[GFN1-xTB (tight binding)] 2H-NbS2, Y_Nb, substituted fraction x = 1/8 (remark: doubtful: it relaxed to a cell whose proportions differ from the given one's by over 8%): electronic density of states near the Fermi level (within about 0.4 eV) = 0.919 states/eV per atom
[r²SCAN-L] SrHfCu4Al2 [P-6m2]: electronic density of states near the Fermi level (within about 0.4 eV) = 0.464 states/eV per atom
[MS-PBEl] CaMgCu [P21/c]: electronic density of states near the Fermi level (within about 0.4 eV) = 0.542 states/eV per atom
[r²SCAN] CoSn2 [I4/mcm], Al substituting for Co, 1 in 8: electronic density of states near the Fermi level (within about 0.4 eV) = 0.509 states/eV per atom